With r²SCAN+rVV10, we obtain for amorphous AlSiSrOx (Al:Si:Sr = 78:17:5) (remark: a learned potential made the glass; this method failed its lab check; its conductivities tend to be low) a Allen-Feldman thermal conductivity (600 K) of 1.52 W/(m K). With r²SCAN+rVV10, we obtain for amorphous Ge–Te–S (19 at.% Ge, 74 at.% Te and 7 at.% S) (remark: a learned potential made the glass; this method failed its lab check; its conductivities tend to be low) a Allen-Feldman thermal conductivity (600 K) of 0.123 W/(m K). Calculations on amorphous Ge–Te–Se–S (32 at.% Ge, 50 at.% Te, 13 at.% Se and 5 at.% S) with r²SCAN+rVV10 (remark: a learned potential made the glass; this method failed its lab check; its conductivities tend to be low) yield a Allen-Feldman thermal conductivity (600 K) of 0.129 W/(m K). Calculations on amorphous Bi0.66Nb0.34Ox with r²SCAN+rVV10 (remark: a learned potential made the glass; this method failed its lab check; its conductivities tend to be low) yield a Allen-Feldman thermal conductivity (600 K) of 0.649 W/(m K). Calculations on amorphous Pb0.5Bi0.2Ba0.1Te0.2Ox with r²SCAN+rVV10 (remark: a learned potential made the glass; this method failed its lab check; its conductivities tend to be low) yield a Allen-Feldman thermal conductivity (600 K) of 0.333 W/(m K). With r²SCAN+rVV10, we obtain for amorphous Ge0.3In0.29Sn0.29Zn0.12Ox (remark: a learned potential made the glass; this method failed its lab check; its conductivities tend to be low) a Allen-Feldman thermal conductivity (100 K) of 0.410 W/(m K), a Allen-Feldman thermal conductivity (150 K) of 0.532 W/(m K), a Allen-Feldman thermal conductivity (200 K) of 0.612 W/(m K), a Allen-Feldman thermal conductivity (250 K) of 0.668 W/(m K), a Allen-Feldman thermal conductivity (400 K) of 0.757 W/(m K) and a Allen-Feldman thermal conductivity (500 K) of 0.784 W/(m K). Calculations on amorphous Hf-Ba-O-N (cation ratio Hf:Ba = 88:12, N/(N+O) = 0.41) with r²SCAN+rVV10 (remark: a learned potential made the glass; this method failed its lab check; its conductivities tend to be low) yield a Allen-Feldman thermal conductivity (600 K) of 0.824 W/(m K). With r²SCAN+rVV10, we obtain for amorphous Hf62Zr33La5 oxide (remark: a learned potential made the glass; this method failed its lab check; its conductivities tend to be low) a Allen-Feldman thermal conductivity (600 K) of 1.05 W/(m K). Calculations on amorphous Ge–Sb–Te (24 at.% Ge, 13 at.% Sb and 63 at.% Te) with r²SCAN+rVV10 (remark: a learned potential made the glass; this method failed its lab check; its conductivities tend to be low) yield a Allen-Feldman thermal conductivity (600 K) of 0.154 W/(m K). With r²SCAN+rVV10, we obtain for amorphous Si-Sr-Al-O-N (cation ratio Si:Sr:Al = 57:35:8, N/(N+O) = 0.36) (remark: a learned potential made the glass; this method failed its lab check; its conductivities tend to be low) a Allen-Feldman thermal conductivity (600 K) of 0.813 W/(m K). Calculations on amorphous Al52Hf24Zr16Ti8 oxide with r²SCAN+rVV10 (remark: a learned potential made the glass; this method failed its lab check; its conductivities tend to be low) yield a Allen-Feldman thermal conductivity (100 K) of 0.404 W/(m K), a Allen-Feldman thermal conductivity (150 K) of 0.606 W/(m K), a Allen-Feldman thermal conductivity (200 K) of 0.764 W/(m K), a Allen-Feldman thermal conductivity (250 K) of 0.882 W/(m K), a Allen-Feldman thermal conductivity (400 K) of 1.08 W/(m K) and a Allen-Feldman thermal conductivity (500 K) of 1.15 W/(m K). With r²SCAN+rVV10, we obtain for amorphous Si67H33 at 2.074 g/cm³ (remark: a learned potential made the glass; this method failed its lab check; its conductivities tend to be low) a Allen-Feldman thermal conductivity (100 K) of 0.340 W/(m K), a Allen-Feldman thermal conductivity (150 K) of 0.433 W/(m K), a Allen-Feldman thermal conductivity (200 K) of 0.490 W/(m K), a Allen-Feldman thermal conductivity (250 K) of 0.526 W/(m K), a Allen-Feldman thermal conductivity (400 K) of 0.579 W/(m K) and a Allen-Feldman thermal conductivity (500 K) of 0.594 W/(m K). With r²SCAN+rVV10, we obtain for amorphous Ti0.61Al0.39Ox (remark: a learned potential made the glass; this method failed its lab check; its conductivities tend to be low) a Allen-Feldman thermal conductivity (600 K) of 1.65 W/(m K). Calculations on amorphous Al0.35Sn0.31In0.2Ga0.14Ox with r²SCAN+rVV10 (remark: a learned potential made the glass; this method failed its lab check; its conductivities tend to be low) yield a Allen-Feldman thermal conductivity (100 K) of 0.394 W/(m K), a Allen-Feldman thermal conductivity (150 K) of 0.547 W/(m K), a Allen-Feldman thermal conductivity (200 K) of 0.661 W/(m K), a Allen-Feldman thermal conductivity (250 K) of 0.743 W/(m K), a Allen-Feldman thermal conductivity (400 K) of 0.879 W/(m K) and a Allen-Feldman thermal conductivity (500 K) of 0.922 W/(m K). With r²SCAN+rVV10, we obtain for amorphous Si–N–O–H (62 at.% Si, 7 at.% N, 7 at.% O and 24 at.% H, density 2.322 g/cm³) (remark: a learned potential made the glass; this method failed its lab check; its conductivities tend to be low) a Allen-Feldman thermal conductivity (100 K) of 0.367 W/(m K), a Allen-Feldman thermal conductivity (150 K) of 0.481 W/(m K), a Allen-Feldman thermal conductivity (200 K) of 0.551 W/(m K), a Allen-Feldman thermal conductivity (250 K) of 0.596 W/(m K), a Allen-Feldman thermal conductivity (400 K) of 0.659 W/(m K) and a Allen-Feldman thermal conductivity (500 K) of 0.678 W/(m K). With r²SCAN+rVV10, we obtain for amorphous HfSiTiOx (Hf:Si:Ti = 67:27:6) (remark: a learned potential made the glass; this method failed its lab check; its conductivities tend to be low) a Allen-Feldman thermal conductivity (600 K) of 0.824 W/(m K). With r²SCAN+rVV10, we obtain for amorphous Al0.57Sr0.43Ox (remark: a learned potential made the glass; this method failed its lab check; its conductivities tend to be low) a Allen-Feldman thermal conductivity (100 K) of 0.401 W/(m K), a Allen-Feldman thermal conductivity (150 K) of 0.541 W/(m K), a Allen-Feldman thermal conductivity (200 K) of 0.636 W/(m K), a Allen-Feldman thermal conductivity (250 K) of 0.702 W/(m K), a Allen-Feldman thermal conductivity (400 K) of 0.810 W/(m K) and a Allen-Feldman thermal conductivity (500 K) of 0.844 W/(m K). Calculations on amorphous Ta0.51Al0.31Nb0.18Ox with r²SCAN+rVV10 (remark: a learned potential made the glass; this method failed its lab check; its conductivities tend to be low) yield a Allen-Feldman thermal conductivity (600 K) of 0.850 W/(m K). Calculations on amorphous Si70Ca30 oxide with r²SCAN+rVV10 (remark: a learned potential made the glass; this method failed its lab check; its conductivities tend to be low) yield a Allen-Feldman thermal conductivity (600 K) of 0.944 W/(m K). Calculations on amorphous BCNH (atomic ratio B:C:N:H = 58:8:29:5, density 2.771 g/cm³) with r²SCAN+rVV10 (remark: a learned potential made the glass; this method failed its lab check; its conductivities tend to be low) yield a Allen-Feldman thermal conductivity (600 K) of 2.77 W/(m K). With r²SCAN+rVV10, we obtain for amorphous Hf48Si35Al17 oxide (remark: a learned potential made the glass; this method failed its lab check; its conductivities tend to be low) a Allen-Feldman thermal conductivity (600 K) of 0.846 W/(m K). With r²SCAN+rVV10, we obtain for amorphous Ga–Ge–Te (8 at.% Ga, 14 at.% Ge and 78 at.% Te) (remark: a learned potential made the glass; this method failed its lab check; its conductivities tend to be low) a Allen-Feldman thermal conductivity (100 K) of 0.122 W/(m K), a Allen-Feldman thermal conductivity (150 K) of 0.126 W/(m K), a Allen-Feldman thermal conductivity (200 K) of 0.127 W/(m K), a Allen-Feldman thermal conductivity (250 K) of 0.128 W/(m K), a Allen-Feldman thermal conductivity (400 K) of 0.129 W/(m K) and a Allen-Feldman thermal conductivity (500 K) of 0.129 W/(m K). Calculations on amorphous La0.32Zr0.29Mg0.21Hf0.18Ox with r²SCAN+rVV10 (remark: a learned potential made the glass; this method failed its lab check; its conductivities tend to be low) yield a Allen-Feldman thermal conductivity (600 K) of 0.935 W/(m K). With r²SCAN+rVV10, we obtain for amorphous Si-Ca-O-N (cation ratio Si:Ca = 67:33, N/(N+O) = 0.18) (remark: a learned potential made the glass; this method failed its lab check; its conductivities tend to be low) a Allen-Feldman thermal conductivity (100 K) of 0.448 W/(m K), a Allen-Feldman thermal conductivity (150 K) of 0.620 W/(m K), a Allen-Feldman thermal conductivity (200 K) of 0.735 W/(m K), a Allen-Feldman thermal conductivity (250 K) of 0.817 W/(m K), a Allen-Feldman thermal conductivity (400 K) of 0.957 W/(m K) and a Allen-Feldman thermal conductivity (500 K) of 1.01 W/(m K). With r²SCAN+rVV10, we obtain for amorphous Si-Al-Hf-O-N (cation ratio Si:Al:Hf = 40:31:29, N/(N+O) = 0.26) (remark: a learned potential made the glass; this method failed its lab check; its conductivities tend to be low) a Allen-Feldman thermal conductivity (600 K) of 0.960 W/(m K). With r²SCAN+rVV10, we obtain for amorphous Ge–Te–Se (37 at.% Ge, 50 at.% Te and 13 at.% Se) (remark: a learned potential made the glass; this method failed its lab check; its conductivities tend to be low) a Allen-Feldman thermal conductivity (100 K) of 0.132 W/(m K), a Allen-Feldman thermal conductivity (150 K) of 0.138 W/(m K), a Allen-Feldman thermal conductivity (200 K) of 0.140 W/(m K), a Allen-Feldman thermal conductivity (250 K) of 0.141 W/(m K), a Allen-Feldman thermal conductivity (400 K) of 0.142 W/(m K) and a Allen-Feldman thermal conductivity (500 K) of 0.142 W/(m K). With r²SCAN+rVV10, we obtain for amorphous Zr0.6Ta0.4Ox (remark: a learned potential made the glass; this method failed its lab check; its conductivities tend to be low) a Allen-Feldman thermal conductivity (600 K) of 1.05 W/(m K). Calculations on amorphous P–Se (9 at.% P and 91 at.% Se) with r²SCAN+rVV10 (remark: a learned potential made the glass; this method failed its lab check; its conductivities tend to be low) yield a Allen-Feldman thermal conductivity (100 K) of 0.126 W/(m K), a Allen-Feldman thermal conductivity (150 K) of 0.131 W/(m K), a Allen-Feldman thermal conductivity (200 K) of 0.134 W/(m K), a Allen-Feldman thermal conductivity (250 K) of 0.135 W/(m K), a Allen-Feldman thermal conductivity (400 K) of 0.136 W/(m K) and a Allen-Feldman thermal conductivity (500 K) of 0.136 W/(m K). Calculations on amorphous Ta0.31Te0.69Ox with r²SCAN+rVV10 (remark: a learned potential made the glass; this method failed its lab check; its conductivities tend to be low) yield a Allen-Feldman thermal conductivity (600 K) of 0.647 W/(m K). Calculations on amorphous Sn75W15In10 oxide with r²SCAN+rVV10 (remark: a learned potential made the glass; this method failed its lab check; its conductivities tend to be low) yield a Allen-Feldman thermal conductivity (600 K) of 0.860 W/(m K). Calculations on amorphous Hf-Y-Sr-O-N (cation ratio Hf:Y:Sr = 80:12:8, N/(N+O) = 0.06) with r²SCAN+rVV10 (remark: a learned potential made the glass; this method failed its lab check; its conductivities tend to be low) yield a Allen-Feldman thermal conductivity (100 K) of 0.402 W/(m K), a Allen-Feldman thermal conductivity (150 K) of 0.540 W/(m K), a Allen-Feldman thermal conductivity (200 K) of 0.644 W/(m K), a Allen-Feldman thermal conductivity (250 K) of 0.720 W/(m K), a Allen-Feldman thermal conductivity (400 K) of 0.841 W/(m K) and a Allen-Feldman thermal conductivity (500 K) of 0.878 W/(m K). Calculations on amorphous Si0.53Na0.26Zr0.12Ti0.09Ox with r²SCAN+rVV10 (remark: a learned potential made the glass; this method failed its lab check; its conductivities tend to be low) yield a Allen-Feldman thermal conductivity (600 K) of 0.854 W/(m K).